first transition state in the aqueous cleavage of the Sb-O bond of Sb(OH)2-OSb(OH)2 (a cluster model of the native oxide of a III-V compound of Sb) by H3PO4, 3 further explicit waters, etchant at 1 mol/L, associative path; at this point: Sb-O forms and H transfer by B3LYP-D4/C-PCM -> Sb-O distance (bond to the leaving group) 2.069 Å, magnitude of the imaginary frequency 549 cm-1, Sb-O distance (forming bond) 2.644 Å, angle between the forming bond and the bond to the leaving group 84 degrees
first intermediate in the aqueous cleavage of the Sb-O bond of Sb(OH)2-OSb(OH)2 (a cluster model of the native oxide of a III-V compound of Sb) by HCl, 3 further explicit waters, etchant at 1 mol/L, its parts already together, associative path; at this point: adduct by B3LYP-D4/C-PCM -> Sb-O distance (bond to the leaving group) 2.062 Å, Sb-Cl distance (new bond) 2.836 Å, angle between the new bond and the bond to the leaving group 159 degrees